Calculated properties

Within MACE-MPA-0 (machine-learned potential), Pt substituting for Au in LaAuAl3 [I4mm] (1 in 5) is found to have an energy of substitution of -1.08 eV.